According to PBE0-D3(BJ)/SMD//B3LYP-D4, the aqueous reaction H2O + H14OSi9 (SMILES O[Si]12[SiH2][SiH]3[SiH2][SiH]([SiH2][SiH]1[SiH2]3)[SiH2]2) → H16O2Si9 (SMILES O[Si]1(O)[SiH2][SiH]2[SiH2][SiH]([SiH3])[SiH2][SiH]1[SiH2]2) (undissociated molecules at 1 mol/L in pure water, no explicit solvent) (remark: checked against only a few measurements) has a Gibbs energy of reaction at 25 °C of -54.2 kJ/mol.

At the ωB97M-V/C-PCM//B3LYP-D4 level, the conversion of H3PO4 and Ge(OH)3(NHGeH3) to P(O)(OH)2(OGe(OH)3) and GeH3(NH2) in aqueous medium (in pure water, 1 M undissociated molecules, continuum solvation only) (remark: checked against only a few measurements) shows a Gibbs energy of reaction at 25 °C of -9.5 kJ/mol.

At the DLPNO-CCSD(T)/CBS//B3LYP-D4 plus ωB97M-V/SMD solvation level, the process H2O + Si(OH)3(CH2OH) → CH3OH + Si(OH)4 in the aqueous phase (in pure water, 1 M undissociated molecules, continuum solvation only) (remark: checked against only a few measurements) shows a Gibbs energy of reaction at 25 °C of -119.9 kJ/mol.

At the LC-ωPBE-D3(BJ)/SMD//B3LYP-D4 level, the process HF + B(OH)2(NHSiH3) → SiH3(NH2) + BF(OH)2 in the aqueous phase (in pure water, 1 M undissociated molecules, continuum solvation only) (remark: ωB97M-V favors borates' fluorination far too much, to judge by measurements; the continuum hydrates HF too weakly) shows a Gibbs energy of reaction at 25 °C of -37.2 kJ/mol.

According to LC-ωPBE-D3(BJ)/SMD//B3LYP-D4, the process CH3C(O)OOH + SiH(OSiH3)3 → CH3COOH + Si(OH)(OSiH3)3 in the aqueous phase (in pure water, 1 M undissociated molecules, continuum solvation only) (remark: checked against only a few measurements) has a Gibbs energy of reaction at 25 °C of -448.0 kJ/mol.

At the LC-ωPBE-D3(BJ)/SMD//B3LYP-D4 level, the process NH2OH + Ge(OH)2(GeH3)2 → Ge(OH)2(GeH3)(ONH2) + GeH4 in the aqueous phase (in pure water, 1 M undissociated molecules, continuum solvation only) (remark: checked against only a few measurements) shows a Gibbs energy of reaction at 25 °C of -12.1 kJ/mol.

At the DLPNO-CCSD(T)/CBS//B3LYP-D4 plus ωB97M-V/SMD solvation level, the process H2O + SiH(GeH3)(SiH3)2 → Si(OH)(GeH3)(SiH3)2 + H2 in the aqueous phase (in pure water, 1 M undissociated molecules, continuum solvation only) (remark: checked against only a few measurements) shows a Gibbs energy of reaction at 25 °C of -33.2 kJ/mol.

At the ωB97M-V/SMD//B3LYP-D4 level, the process H2O + GeH2(OH)(SiH3) → H2 + GeH(OH)2(SiH3) in the aqueous phase (in pure water, 1 M undissociated molecules, continuum solvation only) (remark: checked against only a few measurements) shows a Gibbs energy of reaction at 25 °C of -17.8 kJ/mol and an electronic energy of reaction of -5.4 kJ/mol.